C4H6Cl10Si4 (P-1), 2 GPa | r²SCAN+D3(BJ) | electron band mass: 1.79 m_e